Computed values

[LDA] cubic Fe5CdO8 (iron cadmium oxide) (space group F-43m), at a pressure of 3 GPa: density of states within about 0.4 eV of the Fermi level = 0.705 states/eV per atom, spin polarisation near the Fermi level = -29.82 %, largest spin moment on one atom = 3.637 μB